With LAK on r2SCAN geometries, we obtain for F-43m AlP containing 3.8×10²⁰ cm⁻³ of Ge_P defects (1.56% of P sites) (neutral dopants in a periodic supercell, lattice constants fixed at the undoped r2SCAN values, 3m site symmetry, without SOC) (remark: not checked against measurements; another form is close in energy, and other methods may prefer it; the valence band edge is ill-defined) a computed mean energy of the lowest minority-spin Ge p level in the gap (above the valence band edge) of 0.15 eV, a computed bottom of the lowest minority-spin Ge p level in the gap (above the valence band edge) of 0.04 eV, a computed top of the lowest minority-spin Ge p level in the gap (above the valence band edge) of 0.30 eV, a filling of the lowest minority-spin Ge p level in the gap of 100 % and a share on Ge of the lowest minority-spin Ge p level in the gap of 29 %.